First-principles data

a-HfO₂ (6.7 OH/nm²), reaction O-H* + Hf(MeCp)2Me2 → O-Hf(MeCp)Me2* + MeCpH (Hf(MeCp)2Me2 = dimethylbis(methylcyclopentadienyl)hafnium) at a full inhibitor layer of aniline (bound by aniline + OH* → C6H6N* + H2O; 4.2 per nm²), less one molecule per cell,, A = 1.19 nm² per cell
functional: r2SCAN+rVV10
remark: a surface atom is drawn up, over an unknown barrier; an unconfirmed saddle; one patch of a glass that a learned potential made
r‡(H–C) for the reacting atoms: 1.31 angstrom
r‡(Hf–O) for the reacting atoms: 2.22 angstrom
r‡(O–H) for the reacting atoms: 1.32 angstrom
minimum reacting Hf-C separation at the transition state among 5: 2.65 angstrom
longest of 5 reacting Hf–C distances in the TS geometry: 3.28 angstrom

Cu2O(100) with 5.6 bridging OH per nm² (a model of copper's native oxide), reaction O-H* + Ru(tmm)(CO)3 → O-Ru(CO)3(tmm·H)* (Ru(tmm)(CO)3 = tricarbonyl(trimethylenemethane)ruthenium) at a full inhibitor layer of acetylacetone (enol) (bound by Hacac + OH* → C5H7O2* + H2O; 2.8 per nm²), less one molecule per cell,, 1.43 nm² cell
functional: r2SCAN+rVV10
r‡(H–C) for the reacting atoms: 1.44 angstrom
r‡(Ru–O) for the reacting atoms: 2.20 angstrom
r‡(O–H) for the reacting atoms: 1.18 angstrom
r‡(Ru–C) for the reacting atoms: 3.26 angstrom

a-SiO₂ (4.1 OH/nm²), reaction O-H* + HfCp2Cl2 → O-Hf(C5H5)Cl2* + CpH (HfCp2Cl2 = dichlorobis(cyclopentadienyl)hafnium) at a full inhibitor layer of acetic acid (bound by AcOH + OH* → C2H3O2* + H2O; 3.4 per nm²), less one molecule per cell,, A = 1.45 nm² per cell
functional: r2SCAN+rVV10
remark: one patch of a glass that a learned potential made; the slab has a lower form
r‡(H–C) for the reacting atoms: 1.39 angstrom
r‡(Hf–O) for the reacting atoms: 2.18 angstrom
r‡(O–H) for the reacting atoms: 1.27 angstrom
minimum reacting Hf-C separation at the transition state among 5: 2.50 angstrom
longest of 5 reacting Hf–C distances in the TS geometry: 3.63 angstrom

amorphous Si3N4 with 4.3 NH2 and 4.3 NH per nm², reaction N-H* + Ru(dmpd)2 → N-Ru(dmpd)* + Hdmpd (Ru(dmpd)2 = bis(2,4-dimethylpentadienyl)ruthenium) at a full inhibitor layer of acetic acid (bound by AcOH + NH2* → C2H3O2* + NH3; 4.3 per nm²), 1.16 nm² cell
functional: r2SCAN+rVV10
remark: a spectator ligand has slipped on or left its metal; one patch of a glass that a learned potential made; the slab has a lower form
r‡(H–C) for the reacting atoms: 1.38 angstrom
r‡(Ru–N) for the reacting atoms: 2.32 angstrom
r‡(N–H) for the reacting atoms: 1.51 angstrom
minimum reacting Ru-C separation at the transition state among 5: 2.09 angstrom
longest of 5 reacting Ru–C distances in the TS geometry: 2.27 angstrom